r2SCAN gives As on Cd's site in zinc-blende CdS (space group F-43m) an As–S nearest-neighbour bond length for charge +3 of 2.21 Å and an off-centre displacement of the As atom at charge +3 of 0.00 Å.